Calculated properties

Compound & Symmetry & System & Theory & Result \\
\hline
WMoSe$_3$Te & No. 12 & two-dimensional (2D) nanosheet, 1L & r2SCAN+D3(BJ) & mean nearest-neighbor separation 2.560 Å; distance between the outermost atomic planes 3.538 Å; lattice parameter a 3.359 Å; b 5.815 Å \\
Li2AuSn & F-43m & (110) surface, 6.8 Å film & GGA-PBEsol & mean nearest-neighbor separation 2.672 Å; film thickness (nucleus to nucleus) 5.088 Å; closest atom–atom distance 2.575 Å \\
Ga2SeS & R3m & sheet, 3 layers & PBE+D3(BJ) & mean nearest-neighbor separation 2.419 Å; distance between the outermost atomic planes 20.39 Å; mean interlayer spacing ⟨d⟩ 7.822 Å \\
CaMn$_2$Ge$_2$ (calcium manganese germanide) & No. 139 & (100) surface, thickness t = 5.9 Å & GGA-PBEsol & mean nearest-neighbor separation 2.517 Å; film thickness (nucleus to nucleus) 4.104 Å; closest atom–atom distance 2.366 Å \\
TiTa intermetallic & No. 65 & (010) surface, thickness t = 9.3 Å & GGA-PBE & mean nearest-neighbor separation 2.735 Å; film thickness (nucleus to nucleus) 6.822 Å; closest atom–atom distance 2.729 Å \\
rhodium sesquioxide & No. 167 & (0001) surface, thickness t = 4.6 Å & GGA-PBEsol & mean nearest-neighbor separation 1.917 Å; film thickness (nucleus to nucleus) 3.301 Å; closest atom–atom distance 1.894 Å \\
CoCu$_2$ intermetallic & No. 139 & (001) surface, thickness t = 11.0 Å & GGA-PBEsol & mean nearest-neighbor separation 2.459 Å; film thickness (nucleus to nucleus) 9.083 Å; closest atom–atom distance 2.459 Å \\
Cu3Au-type MnPt$_3$ & - & (111) surface, thickness t = 6.8 Å & GGA-PBE & mean nearest-neighbor separation 2.752 Å; film thickness (nucleus to nucleus) 4.624 Å; closest atom–atom distance 2.731 Å \\
FeB-type TiSi & Pnma & (100) surface, 9.8 Å film & GGA-PBE & mean nearest-neighbor separation 2.465 Å; film thickness (nucleus to nucleus) 8.174 Å; closest atom–atom distance 2.388 Å \\
Ti$_2$PdZn intermetallic & No. 123 & (110) surface, thickness t = 9.0 Å & GGA-PBEsol & mean nearest-neighbor separation 2.680 Å; film thickness (nucleus to nucleus) 7.521 Å; closest atom–atom distance 2.621 Å \\
RhPt intermetallic & No. 123 & (110) surface, thickness t = 5.8 Å & GGA-PBEsol & mean nearest-neighbor separation 2.675 Å; film thickness (nucleus to nucleus) 3.722 Å; closest atom–atom distance 2.674 Å \\
CuPt-ordered In$_2$AsSb & - & (11$\bar{2}$0) surface, thickness t = 4.5 Å & GGA-PBEsol & mean nearest-neighbor separation 2.647 Å; film thickness (nucleus to nucleus) 3.093 Å; closest atom–atom distance 2.593 Å \\
ZrTiSi2 & Pmn21 & (100) surface, 9.2 Å film & GGA-PBEsol & mean nearest-neighbor separation 2.496 Å; film thickness (nucleus to nucleus) 7.548 Å; closest atom–atom distance 2.382 Å \\
InGa4As5 & Imm2 & (100) surface, 8.3 Å film & GGA-PBE & mean nearest-neighbor separation 2.498 Å; film thickness (nucleus to nucleus) 6.837 Å; closest atom–atom distance 2.466 Å \\
palladium & - & (111)-oriented film, thickness ≈ 13 Å, Ru substituted for the outermost Pd & GGA-PBEsol & mean nearest-neighbor separation 2.672 Å; distance between the outermost atomic planes 10.99 Å; nearest-neighbour distance from a substitution site to the rest of the slab 2.637 Å \\
Ta$_2$GeSi$_3$ & No. 38 & (010) surface, thickness t = 4.6 Å & GGA-PBEsol & mean nearest-neighbor separation 2.557 Å; film thickness (nucleus to nucleus) 2.992 Å; closest atom–atom distance 2.537 Å \\
hafnium titanate & No. 119 & (100) surface, thickness t = 5.9 Å & GGA-PBE & mean nearest-neighbor separation 1.901 Å; film thickness (nucleus to nucleus) 4.797 Å; closest atom–atom distance 1.753 Å \\
TiIn intermetallic & No. 123 & (110) surface, thickness t = 4.2 Å & GGA-PBEsol & mean nearest-neighbor separation 2.866 Å; film thickness (nucleus to nucleus) 2.350 Å; closest atom–atom distance 2.776 Å \\
stannic oxide & No. 154 & (0001) surface, thickness t = 8.5 Å & GGA-PBE & mean nearest-neighbor separation 1.973 Å; film thickness (nucleus to nucleus) 6.090 Å; closest atom–atom distance 1.937 Å \\
Ru$_3$Rh intermetallic & No. 59 & (010) surface, thickness t = 4.3 Å & GGA-PBE & mean nearest-neighbor separation 2.544 Å; film thickness (nucleus to nucleus) 2.190 Å; closest atom–atom distance 2.521 Å \\
AlGaP$_2$ (aluminum gallium phosphide) & No. 156 & (11$\bar{2}$0) surface, thickness t = 9.7 Å & GGA-PBE & mean nearest-neighbor separation 2.351 Å; film thickness (nucleus to nucleus) 8.108 Å; closest atom–atom distance 2.307 Å \\
WSSe & No. 160 & two-dimensional (2D) nanosheet, 4-layer stack & PBE+D3(BJ) & mean nearest-neighbor separation 2.454 Å; distance between the outermost atomic planes 22.07 Å; mean interlayer spacing ⟨d⟩ 6.268 Å \\
cubic boron arsenide & - & (110) surface, thickness t = 11.8 Å & GGA-PBEsol & mean nearest-neighbor separation 2.041 Å; film thickness (nucleus to nucleus) 10.48 Å; closest atom–atom distance 2.000 Å \\
lead(II) sulfide & - & (001)-oriented film, thickness ≈ 12 Å, Sn substituted for the outermost Pb & rVV10 & mean nearest-neighbor separation 2.723 Å; distance between the outermost atomic planes 8.948 Å; nearest-neighbour distance from a substitution site to the rest of the slab 2.684 Å \\
CoCuSi$_2$ (cobalt copper silicide) & No. 26 & (010) surface, thickness t = 5.6 Å & GGA-PBEsol & mean nearest-neighbor separation 2.311 Å; film thickness (nucleus to nucleus) 4.407 Å; closest atom–atom distance 2.299 Å \\
TiSnS$_4$ (titanium tin sulfide) & No. 74 & (110) surface, thickness t = 5.0 Å & GGA-PBEsol & mean nearest-neighbor separation 2.343 Å; film thickness (nucleus to nucleus) 3.143 Å; closest atom–atom distance 2.266 Å \\
alpha-zirconium monosilicide & - & (001) surface, thickness t = 5.3 Å & GGA-PBEsol & mean nearest-neighbor separation 2.553 Å; film thickness (nucleus to nucleus) 4.170 Å; closest atom–atom distance 2.406 Å \\
copper aluminum telluride & No. 166 & (11$\bar{2}$0) surface, thickness t = 7.9 Å & GGA-PBEsol & mean nearest-neighbor separation 2.469 Å; film thickness (nucleus to nucleus) 9.674 Å; closest atom–atom distance 2.409 Å \\
sodium sulphide & No. 62 & (010) surface, thickness t = 6.5 Å & GGA-PBE & mean nearest-neighbor separation 2.669 Å; film thickness (nucleus to nucleus) 5.385 Å; closest atom–atom distance 2.628 Å \\
MgZr & R-3m & (11-20) surface, 6.1 Å film & r²SCAN & mean nearest-neighbor separation 2.937 Å; film thickness (nucleus to nucleus) 4.537 Å; closest atom–atom distance 2.864 Å \\
CrAsBr & No. 156 & two-dimensional (2D) nanosheet, 2-layer stack & rev-vdW-DF2 & mean nearest-neighbor separation 2.478 Å; distance between the outermost atomic planes 8.511 Å; mean interlayer spacing ⟨d⟩ 5.754 Å \\
Sn$_2$GeSe$_6$ & No. 12 & two-dimensional (2D) nanosheet, 2-layer stack & r2SCAN+D3(BJ) & mean nearest-neighbor separation 2.630 Å; distance between the outermost atomic planes 9.434 Å; mean interlayer spacing ⟨d⟩ 6.204 Å \\